When Cu2Be13Te14 (P2221) is calculated with HSE06 hybrid DFT, the computed electronic band gap is 0.72 eV.
When triclinic TiSnF₆ (P1) is calculated with r2SCAN meta-GGA (remark: without LO-TO splitting), the highest optical phonon frequency at Γ is 680 cm^-1.
We ran r2SCAN meta-GGA on YSc2ZrTiN5 (R3m) and found that its computed electronic band gap is 0.00 eV.
When triclinic Pb₇Bi₄Te₁₁Se₂ (P-1) is calculated with r2SCAN meta-GGA, the K0 is 28 GPa.
When Na2B4O7 (I41cd) is calculated with r2SCAN meta-GGA (remark: without LO-TO splitting), the highest optical phonon frequency at Γ is 1476 cm^-1.
We ran r2SCAN+U on orthorhombic Pt₂TiO₆ (Pbcn) and found that its lattice thermal conductivity along the a axis at 300 K from the Boltzmann transport equation with r2SCAN+U is 15.84 W m⁻¹ K⁻¹, its b-axis lattice thermal conductivity κl at T = 300 K from Boltzmann transport theory at the r²SCAN+U level is 25.47 W m⁻¹ K⁻¹, its κL along c at 300 K (r2SCAN+U, phonon BTE) is 31.22 W m⁻¹ K⁻¹, its maximum directional κL at 300 K from the r2SCAN+U phonon Boltzmann transport equation is 31.22 W m⁻¹ K⁻¹, its mean free path at which the normalized cumulative κph reaches 0.5 at 300 K in r²SCAN+U BTE calculations is 127.1 nm and its orientation-averaged κph at 300 K with all elements monoisotopic (Boltzmann transport, r2SCAN with a Hubbard U correction) is 24.43 W m⁻¹ K⁻¹.
When rhombohedral GeCl₃ (R-3c) is calculated with r2SCAN meta-GGA, the current spin polarization P (majority minus minority) is 0.00 %, the minimum plasma energy ħω_p over all directions is 2.34 eV, the maximum plasma frequency over all directions is 2.58 eV, the ρλ figure of merit is 33.3 10⁻¹⁶ Ω m², the resistivity × electron MFP, best axis is 28.2 10⁻¹⁶ Ω m² and the (ρλ)_max (worst axis) is 36.6 10⁻¹⁶ Ω m².
When trigonal Mg₃Ti₃O₂N₄ (P-3m1) is calculated with r2SCAN meta-GGA, the shear modulus is 164 GPa and the Young's modulus is 395 GPa.
We ran r2SCAN+rVV10 on rhombohedral LuCuZn₂Te₄ (R3m) and found that its density is 6.64 g/cm^3, its E_compound − E_competing phases is 25 meV per atom and its cohesive energy is 3.50 eV atom⁻¹.
When the orthorhombic Fe₂Pt₃ (131) surface (Fdd2) is calculated with r2SCAN meta-GGA, the surface formation energy is 1.79 J/m².
When tetragonal Bi₂GaI₄ (P-42₁m) is calculated with r2SCAN, for the best-conducting or the mean polarisation (remark: above a zero of ε1 at 0.66 eV that is too damped to count), the lowest plasmon excitation energy (polarization-averaged or polarized along the best-conducting direction) is 16.31 eV.
We ran r2SCAN meta-GGA on Cs3RbPb2Si2 (I-4c2) and found that its ΔHf is -0.25 eV atom⁻¹.
We ran r2SCAN meta-GGA on rhombohedral AuIrS₂ (R-3m) and found that its shear modulus is 41 GPa and its Young's modulus is 111 GPa.
Measurements on CuAlS2 (I-42d) find a density of 3.45 g/cm³. We ran r2SCAN meta-GGA on orthorhombic CuAlS₂ (Pmc2₁) and found that its density is 3.49 g/cm^3 and its E_compound − E_competing phases is 13 meV per atom.
When hexagonal Hf₂BeGeTe (P-6m2) is calculated with r2SCAN+rVV10, the fully quasi-harmonic mean linear thermal expansivity at T = 300 K computed with r2SCAN is 8.7 ppm/K, the percentage of the positive CTE contribution offset by negative-Grüneisen modes at 300 K (r2SCAN) is 0.00 %, the lowest linear thermal expansion coefficient in any direction at 300 K (r2SCAN) is 7.3 ppm/K and the maximum directional CTE α_max (r2SCAN, 300 K) is 10.6 ppm/K.
When tetragonal MnAlSi (I4mm) is calculated with r2SCAN meta-GGA, the lattice thermal conductivity κa at 300 K from r2SCAN BTE calculations is 37.36 W m⁻¹ K⁻¹, the phonon thermal conductivity along b at 300 K from r²SCAN Boltzmann transport calculations is 37.36 W m⁻¹ K⁻¹, the c-axis phonon thermal conductivity κph at T = 300 K (Boltzmann transport equation, r²SCAN meta-GGA) is 32.18 W m⁻¹ K⁻¹, the phonon mean free path at 50% cumulative lattice thermal conductivity at 300 K (BTE, r2SCAN) is 29.3 nm, the Tr(κL)/3 of the isotopically pure material at 300 K (BTE, r2SCAN functional) is 36.08 W m⁻¹ K⁻¹ and the four-phonon scattering fraction for heat-carrying modes at 300 K from the Boltzmann transport equation with r2SCAN is 5.3 %.